Simulation summary

Compound & Symmetry & Theory & Result \\
\hline
Ga8Zn2Cu3 & P2/m, #10 & r2SCAN & resistivity times mean free path along worst axis 13.2 ×10⁻¹⁶ Ω m² \\
ScZn2Ge & P4/mmm & r2SCAN & plasma frequency 6.08 eV; rms Fermi velocity 9.32 ×10⁵ m/s; resistivity times mean free path 12.9 ×10⁻¹⁶ Ω m²; lowest plasma frequency 5.56 eV; highest plasma frequency 6.32 eV; resistivity times mean free path along best axis 12.2 ×10⁻¹⁶ Ω m² \\
Ag2NaBr4 & Imma, #74 & r2SCAN+rVV10 & interband ε2 (0.5 eV) 14; interband ε2 (0.75 eV) 4.7; interband ε2 (1 eV) 2.2; interband ε2 (1.25 eV) 3.8; interband ε2 (1.5 eV) 2.4; interband ε2 (2 eV) 0.57 \\
Cr2CoTe4 & C2/m, #12 & r2SCAN & calculated band gap 0.00 eV \\